OsAlO4 [No. 14]
functional: DFT-r2SCAN
589 nm reflectivity: 18.20 %
refractive index at 589 nm: 2.371
k at 589 nm: 0.481
refractive index at 193 nm: 2.068
k at 193 nm: 0.414

alpha-iron(III) oxide
functional: AM05
net spin moment: 1.45 μ_B/atom
lab value: saturation moment per atom 0.002 μB (α (hematite), in a saturating field, along perpendicular to [111], weak ferromagnetic moment of canted antiferromagnet)

Cd2Zn4SeTe5 [No. 156]
functional: DFT-PBEsol
a-axis length: 4.330 angstrom
unit cell dimension c: 21.39 angstrom

K2Mo3As3 [No. 187], W_Mo defect (site 2 of 2), 1 in 12
functional: r2SCAN+SOC
D(E) averaged from about 0.4 eV below to about 0.4 eV above E_F: 0.486 states/eV per atom